We ran r2SCAN on an O atom (bonded to 2 Ga and 1 Zn at 1.82 to 1.99 Å) in low-density a-InGaZnO₄ model with ρ = 4.75 g·cm⁻³ (defect-free, quenched sample 3) (remark: such values missed their lab check; a learned potential made the glass) and found that its ¹⁷O QCC (C_Q) is 4.92 MHz and its quadrupolar asymmetry parameter ηQ is 0.33.
We ran r²SCAN+rVV10 on an isolated slab with 8 metal-atom layers built from bulk P21/c HfO₂ in the (110) orientation (with 2 × (O replaced by 2 F) on each face per 38 Å² cell) (remark: not checked against measurements) and found that its surface excess stress parallel to the cell edge of length 5.25 Å (positive values indicate tension) is -0.12 N/m, its surface stress ⊥ 5.25 Å cell edge (+ tensile, − compressive) is -0.59 N/m and its magnitude of the shear component of the surface stress along the 5.25 Å axis is 0.06 N/m.
When the reaction benzaldehyde → C7H6O* (in which the surface's O-Si bond parts) on a-SiO₂ slab with 4.1 surface OH per nm² (1.45 nm² cell, gas at 10 Pa) is calculated with transition-state theory on HSE06-D3(BJ)//r²SCAN+rVV10 (remark: r2SCAN+rVV10 missed its lab check on sticking probabilities; one patch of a glass that a learned potential made; the slab has a lower form), the Arrhenius activation energy of the reaction from the adsorbed state at 250 °C is 2.18 eV, the log10 of the rate constant from the adsorbed state in s⁻¹ at 250 °C is -8.6, the log10 of the rate constant of the reverse reaction in s⁻¹ at 250 °C is -7.8 and the base-10 logarithm of the reactive sticking coefficient, 250 °C is -14.5.
When a lone Mo adatom on an Ni-doped Mo(110) surface (1/4 of top-layer sites substituted) is calculated with r²SCAN+rVV10 (remark: the added element's arrangement is assumed), the adatom–Mo bond length (shortest) at the lowest-barrier diffusion transition state is 2.22 Å, the adatom height at the transition state of the easiest hop, relative to the clean surface's outermost atom is 1.78 Å, the Bader charge at the transition state for the most favourable hop is -0.03 e and the abs(μ_spin) on the adatom (Hirshfeld, easiest-hop saddle) is 0.00 μ_B.
When amorphous Si3N4 with 4.3 NH2 and 4.3 NH per nm² is calculated with HSE06//r²SCAN+rVV10 (remark: one small patch, and a learned potential made the glass; the surface is metastable, as it has a lower form; a thin slab's edges, which may be those of its other face), the valence band maximum relative to vacuum is -5.12 eV.
When Si₂Cl₆ on NH₂/H-terminated Si(100)-(2×1), one of each per dimer, with the NH₂ groups all on one side of the dimer row (coverage 0.85 per nm², intact) is calculated with r²SCAN+rVV10 (remark: not checked against measurements), the adsorption energy (negative if bound) is -0.64 eV.
When Fᵢ in ZrN (zirconium(III) nitride) (Fm3̄m, #225) (under 1 bar each of HF and H2, if no compound forms) is calculated with r²SCAN+rVV10 on rescaled r²SCAN geometries (remark: not checked against measurements), the common logarithm of the equilibrium F-to-host atom ratio in solid solution at 100 °C is -38.4, the common logarithm of the equilibrium F-to-host atom ratio in solid solution at 400 °C is -23.6 and the common logarithm of the equilibrium F-to-host atom ratio in solid solution at 800 °C is -16.7.